Calculated properties

compound	system	theory	remark	log₁₀[r(1 Torr, 25 °C)/s⁻¹] for reaction from the gas phase (r per free site)	log₁₀[r(1 Torr, 250 °C)/s⁻¹] for reaction from the gas phase (r per free site)	log₁₀[r(1 Torr, 600 °C)/s⁻¹] for reaction from the gas phase (r per free site)	common logarithm of the rate coefficient in s⁻¹ for crossing the barrier from the adsorbed state at 25 °C	common logarithm of the rate coefficient in s⁻¹ for crossing the barrier from the adsorbed state at 250 °C	common logarithm of the rate coefficient in s⁻¹ for crossing the barrier from the adsorbed state at 600 °C
SiO2(101) surface in the α-cristobalite phase with a silanol number of 4.9 OH/nm² (single silanols)	etch step (*O)SiCl3 + Cl2(g) → *OCl + SiCl4(g) (Cl2 breaking the last Si-O back bond; once the site has reacted with 2 HCl), A_cell = 1.63 nm²	transition-state theory on HSE06-D3(BJ)//r²SCAN+rVV10	r2SCAN+rVV10 missed its lab check on barriers; a lower path may exist	-45.1	-24.9	-14.1	-39.9	-18.0	-6.3